DFT results

formula & symmetry & case & theory & remark & result \\
\hline
MgCdZn$_2$O$_4$ & #156 & P3m1 configuration, 10% heteroatomic pairs & DFT (PBEsol) & - & energy difference ΔE with respect to the P3m1 arrangement having 20% dissimilar-atom pairs -5.010 meV/atom \\
YGe$_2$SbTe$_5$ & #156 & P3m1 configuration, 40% heteroatomic pairs & rVV10 & - & energy difference ΔE with respect to the P3m1 arrangement having 20% dissimilar-atom pairs 18.94 meV/atom \\
In4PAs2Sb & P3m1 & P3m1 order with 10% unlike pairs & AM05 & doubtful: it includes the strain energy of another functional's geometry & energy difference ΔE with respect to the P3m1 arrangement having 20% dissimilar-atom pairs -0.093 meV/atom \\
PbGe$_2$SnTe$_5$ & #156 & P3m1 configuration, 40% heteroatomic pairs & PET-MAD-S 1.6 (machine-learned potential) & doubtful: it includes the strain energy of another functional's geometry & energy difference ΔE with respect to the P3m1 arrangement having 20% dissimilar-atom pairs 9.767 meV/atom \\
Mg$_2$CdZnO$_4$ & #156 & P3m1 configuration, 40% heteroatomic pairs & SCAN & doubtful: it includes the strain energy of another functional's geometry & energy difference ΔE with respect to the P3m1 arrangement having 20% dissimilar-atom pairs -0.137 meV/atom \\
ScGaAl$_2$N$_4$ & #156 & P3m1 configuration, 40% heteroatomic pairs & DFT (PBEsol) & - & energy difference ΔE with respect to the P3m1 arrangement having 20% dissimilar-atom pairs 2.084 meV/atom \\
W$_2$SeTe$_3$ & #164 & P$\bar{3}$m1 configuration, 5% heteroatomic pairs & PET-OMat-S+D3(BJ) (machine-learned potential) & - & energy difference ΔE with respect to the P3m1 arrangement having 20% dissimilar-atom pairs 1.711 meV/atom \\
1T-SnSSe & - & P3m1 configuration, 50% heteroatomic pairs & PBE+D3(BJ) & - & energy difference ΔE with respect to the P3m1 arrangement having 20% dissimilar-atom pairs 2.255 meV/atom \\
Cd$_2$HgZnS$_4$ & #156 & P3m1 configuration, 30% heteroatomic pairs & DFT (PBEsol) & - & energy difference ΔE with respect to the P3m1 arrangement having 20% dissimilar-atom pairs 0.978 meV/atom; reciprocal of the direction-averaged inverse hole effective mass 0.242 m₀ \\
In$_2$GaAlP$_4$ & #156 & P3m1 configuration, 10% heteroatomic pairs & PET-OMAD-S (machine-learned potential) & - & energy difference ΔE with respect to the P3m1 arrangement having 20% dissimilar-atom pairs -0.327 meV/atom \\
trigonal ordered CdS$_{0.25}$Se$_{0.25}$Te$_{0.5}$ & P3m1, no. 156 & ordering with P3m1 symmetry, 10% of pairs unlike & Stillinger-Weber (force field) & - & energy difference ΔE with respect to the P3m1 arrangement having 20% dissimilar-atom pairs -0.113 meV/atom \\
Ge2SbAlTe5 & P3m1 & P3m1 order with 10% unlike pairs & PET-MAD-S 1.6 (machine-learned potential) & doubtful: it includes the strain energy of another functional's geometry & energy difference ΔE with respect to the P3m1 arrangement having 20% dissimilar-atom pairs 16.59 meV/atom \\
InGaAl2Sb4 & P3m1 & P3m1 order with 40% unlike pairs & MACE-MPA-0 (machine-learned potential) & - & energy difference ΔE with respect to the P3m1 arrangement having 20% dissimilar-atom pairs -1.918 meV/atom \\
InGaSc2N4 & P3m1 & P3m1 order with 10% unlike pairs & RPBE & doubtful: it includes the strain energy of another functional's geometry & energy difference ΔE with respect to the P3m1 arrangement having 20% dissimilar-atom pairs -8.993 meV/atom \\
Mo$_2$S$_3$Te & #164 & P3m1 configuration, 5% heteroatomic pairs & DFT-LDA & doubtful: it includes the strain energy of another functional's geometry & energy difference ΔE with respect to the P3m1 arrangement having 20% dissimilar-atom pairs 6.956 meV/atom \\
Mg$_2$CdZnTe$_4$ & #156 & P3m1 configuration, 40% heteroatomic pairs & DFT (PBEsol) & - & energy difference ΔE with respect to the P3m1 arrangement having 20% dissimilar-atom pairs 2.284 meV/atom \\
MgCdZn$_2$S$_4$ & #156 & P3m1 configuration, 10% heteroatomic pairs & r2SCAN meta-GGA & - & energy difference ΔE with respect to the P3m1 arrangement having 20% dissimilar-atom pairs 1.220 meV/atom \\
In2GaAlN4 & P3m1 & P3m1 order with 30% unlike pairs & DFT (PBEsol) & - & energy difference ΔE with respect to the P3m1 arrangement having 20% dissimilar-atom pairs 2.740 meV/atom \\
InVC2 & P3m1 & P3m1 order with 10% unlike pairs & SevenNet-l3i5 (machine-learned potential) & doubtful: a label or description may not fit the structure that was computed & energy difference ΔE with respect to the P3m1 arrangement having 20% dissimilar-atom pairs 31.40 meV/atom \\
Cd2Hg3ZnTe6 & P3m1 & P3m1 order with 10% unlike pairs & Stillinger-Weber (force field) & - & energy difference ΔE with respect to the P3m1 arrangement having 20% dissimilar-atom pairs 0.060 meV/atom \\
CdHgZn$_2$S$_4$ & #156 & P3m1 configuration, 40% heteroatomic pairs & DFT (PBE) & doubtful: it includes the strain energy of another functional's geometry & energy difference ΔE with respect to the P3m1 arrangement having 20% dissimilar-atom pairs 0.497 meV/atom \\
Ge$_2$SbGaTe$_5$ & #156 & P3m1 configuration, 10% heteroatomic pairs & PET-OMat-S (machine-learned potential) & doubtful: it includes the strain energy of another functional's geometry & energy difference ΔE with respect to the P3m1 arrangement having 20% dissimilar-atom pairs 17.61 meV/atom \\
Zn$_4$S$_2$SeTe & #156 & P3m1 configuration, 30% heteroatomic pairs & Stillinger-Weber (force field) & - & energy difference ΔE with respect to the P3m1 arrangement having 20% dissimilar-atom pairs 1.738 meV/atom \\
Ge2BiGaTe5 & P3m1 & P3m1 order with 10% unlike pairs & SCAN & doubtful: it includes the strain energy of another functional's geometry & energy difference ΔE with respect to the P3m1 arrangement having 20% dissimilar-atom pairs 8.716 meV/atom \\